Simulation summary

In₂Ga₃Al₂Sb₇ [Imm2], neutral Ga vacancy (VGa) (site 1 of 3), pure-element reservoirs, 28-atom supercell / DFT (LDA) (remark: doubtful) / E_form 2.03 eV
Sc3PtZn3Si2 [P31m], neutral Xe interstitial, 27-atom cell, from the pure elements / DFT-PBEsol / E_form 9.54 eV
KAlC₂O₆ [R3̄], neutral Al vacancy (VAl), pure-element reservoirs, 40-atom supercell / DFT-PBEsol / E_form 12.15 eV
Hf4TaSe10 [C2/m], neutral H interstitial, 30-atom cell, from the pure elements / vdW-DF (remark: doubtful: it includes the strain energy of another functional's geometry) / E_form 0.84 eV
chalcopyrite copper gallium diselenide [I4̄2d], neutral Ga antisite on the Cu site (GaCu), pure-element reservoirs, 32-atom supercell / DFT (LDA) / E_form 1.59 eV
Ru2Cl5I [Amm2], neutral Xe interstitial, 32-atom cell, from the pure elements / DFT-r2SCAN (remark: doubtful: it includes the strain energy of another functional's geometry) / E_form 3.02 eV
Ti₂ZnSb₃ [P4̄m2], neutral Zn antisite on the Sb site (ZnSb) (5-fold site), pure-element reservoirs, 24-atom supercell / SOGGA (remark: doubtful: it includes the strain energy of another functional's geometry) / E_form 1.94 eV
SrSn₂Te₃ [Pmc2₁], neutral Ar interstitial defect (Arᵢ), pure-element reservoirs, 24-atom supercell / optB86b-vdW (remark: doubtful: it includes the strain energy of another functional's geometry) / E_form 1.92 eV
ordered Ge₀.₁₂₅Si₀.₈₇₅ [P4̄m2], neutral Ge antisite on the Si site (GeSi) (site 1 of 4), supercell size: 64 atoms, chemical potential limit: Ge-rich / DFT-HSE06 (remark: doubtful: it includes the strain energy of another functional's geometry) / E_form 0.04 eV
Cu₂Ti₃CrS₈ [R3̄m], neutral Cr antisite on the Ti site (CrTi), pure-element reservoirs, 28-atom supercell / DFT-PBEsol (remark: not the ground state) / E_form 1.96 eV
La₃AgAl₃Ge₂ [P31m], neutral interstitial Ge (Geᵢ), pure-element reservoirs, 27-atom supercell / DFT-HSE06 (remark: doubtful: it includes the strain energy of another functional's geometry) / E_form 0.63 eV
Ge₃As₂P [C2/m], neutral O interstitial defect (Oᵢ), pure-element reservoirs, 36-atom supercell / MACE-MPA-0 (machine-learned potential) (remark: doubtful: it includes the strain energy of another functional's geometry) / E_form -1.41 eV
PtV₂Te₆, neutral Te vacancy (Vac_Te) (next to 1 Pt and 2 V) in a sheet, pure-element reservoirs, 27-atom supercell / MS-B86bl (remark: doubtful: it includes the strain energy of another functional's geometry) / E_form 1.27 eV
Cu₈O₇ [I4̄m2], neutral Cu vacancy (VCu) (3-fold site), supercell size: 30 atoms, chemical potential limit: Cu-rich / DFT-PBEsol (remark: doubtful: it relaxed to a cell whose proportions differ from the given one's by over 8%) / E_form 0.90 eV
MgPb3Se2Te2 [R3m], neutral Pb-on-Te antisite (next to 6 Pb), 32-atom cell, from the pure elements / r2SCAN+rVV10 / E_form 2.52 eV
PtPd₁₂Bi₃ [P4/mmm], neutral Pd vacancy (VPd) (site 1 of 5), pure-element reservoirs, 32-atom supercell / PET-OMAD-S (machine-learned potential) / E_form 1.60 eV
ordered In₀.₆₂₅Al₀.₃₇₅As₀.₅Sb₀.₅ [R3m], neutral Al antisite on the In site (AlIn) (site 3 of 5), pure-element reservoirs, 64-atom supercell / DFT (LDA) (remark: doubtful: it includes the strain energy of another functional's geometry) / E_form -0.12 eV
ordered ZnSe₀.₅Te₀.₅ [R3m], neutral Te antisite on the Zn site (TeZn) (next to 3 Se and 1 Te), pure-element reservoirs, 28-atom supercell / PET-OMAD-S (machine-learned potential) / E_form 2.80 eV
PdPt₃Ge₂ [Pmc2₁], neutral Pd antisite on the Ge site (PdGe) (next to 4 Pd and 5 Pt), pure-element reservoirs, 24-atom supercell / r2SCAN+SOC (remark: doubtful: it includes the strain energy of another functional's geometry) / E_form 1.96 eV
SrY₂Sn₉ [P4/mmm], neutral Sn vacancy (VSn) (site 4 of 4), pure-element reservoirs, 24-atom supercell / DFT-r2SCAN (remark: doubtful) / E_form 0.46 eV
Zr6AuSn2 [P31m], neutral Zr vacancy (13-fold site), 27-atom cell, from the pure elements / PET-OMat-S (machine-learned potential) / E_form 2.61 eV
ZrCoSi₃ [Cmmm], neutral Co vacancy (VCo), pure-element reservoirs, 50-atom supercell / DFT (LDA) (remark: doubtful: it includes the strain energy of another functional's geometry) / E_form 1.81 eV
CaAg₂Zn₂ [I4/mmm], neutral Ca vacancy (VCa), pure-element reservoirs, 25-atom supercell / PET-OMAD-S (machine-learned potential) / E_form 2.81 eV
SrPd₄Si₂ [P4₂/mnm], neutral B interstitial defect (Bᵢ), pure-element reservoirs, 28-atom supercell / r2SCAN+SOC (remark: doubtful: it includes the strain energy of another functional's geometry) / E_form 1.16 eV